First-principles data

Formula	Symmetry	Functional	Remark	Highest phonon wavenumber at q = 0 (without LO–TO splitting) [cm⁻¹]
ErAuAg	I4mm	MACE-MPA-0 (machine-learned potential)	without LO-TO splitting	135